According to DFT-PBE, PtNi3Si4 (R3) has a cell parameter a of 6.561 Å and a cell parameter along the c axis of 8.000 Å.

According to DFT-r2SCAN, hexagonal strontium aluminum silicide SrAlSi (P$\bar{6}$m2) has a cell parameter a of 4.251 Å and a cell parameter along the c axis of 4.777 Å.

According to DFT-PBEsol, tetragonal SrHfBi$_{6}$ intermetallic (P4/mmm) has a cell parameter a of 5.157 Å, a cell parameter along the c axis of 8.790 Å, a theoretical density of 10.79 g cm⁻³, a mean NN distance of 3.324 Å and an average distance d$_{avg}$ from Bi to the 8 nearest atoms of 3.392 Å.

At the PBE+D3(BJ) level, trigonal MoSTe (P$\bar{3}$m1) shows a cell parameter a of 3.315 Å, a cell parameter along the c axis of 12.91 Å, a theoretical density of 6.911 g cm⁻³, a mean NN distance of 2.513 Å and an average interlayer distance d of 6.455 Å.